Calculated properties

spinel MgRh2O4
functional: hybrid DFT (HSE06)
electron Fermi-surface complexity factor calculated with the HSE06 hybrid functional: 6.3
HSE06 electron effective mass along the lightest direction: 0.60 m₀
me* (HSE06, heaviest direction): 0.60 m₀
smallest HSE06 direct gap between the first and second conduction bands near the band edge: 0.00 eV
assured HSE06 conduction-band complexity factor: 6.3
assured m*_DOS,e (HSE06): 2.05 m₀

Bi2Mg4O9 [P-3c1, #165]
functional: hybrid DFT (HSE06)
electron Fermi-surface complexity factor calculated with the HSE06 hybrid functional: 1
HSE06 electron effective mass along the lightest direction: 0.36 m₀
me* (HSE06, heaviest direction): 0.37 m₀
smallest HSE06 direct gap between the first and second conduction bands near the band edge: 0.72 eV
assured HSE06 conduction-band complexity factor: 1
assured m*_DOS,e (HSE06): 0.35 m₀